Simulation summary

Compound & Symmetry & System & Method & Remark & Formation energy E$_{f}$ [eV] \\
\hline
Ga3 Pt1 Sn2 Y3 & #157 & neutral Sn vacancy (VSn), 27-atom cell, from the pure elements & HSE06 & doubtful: it includes the strain energy of another functional's geometry & 1.2 \\